the gas-phase dissociation Zn(acac)2 → Zn(acac) + acac, acac: acetylacetonato
functional: ωB97M-V//ωB97X-D3(BJ)
remark: not checked against measurements
BDE(0 K): 4.28 eV

dissociation of gaseous CuS into Cu and S atoms
functional: PBE0-D3(BJ)//ωB97X-D3(BJ)
remark: not checked against measurements
BDE(0 K): 2.88 eV